DFT results

r2SCAN run on Ti2NbCN2 (P3m1), neutral Ti vacancy (next to 6 N), 24-atom cell finished: density of states N(E) averaged over approximately E_F ± 0.4 eV = 0.326 states/eV per atom
PBEsol run on Ti₂HfCN₂ (P3m1), neutral Ti vacancy defect (Vac_Ti) (next to 3 C and 3 N), 24 atoms/cell finished: density of states N(E) averaged over approximately E_F ± 0.4 eV = 0.251 states/eV per atom